With DFT-PBEsol, we obtain for Ca$_4$AgAuO$_6$ (calcium silver gold oxide) (C2/m) (SL with (m, n) = (2, 2)) an average DOS within approximately ±0.4 eV of the Fermi level of 0.131 states/eV per atom.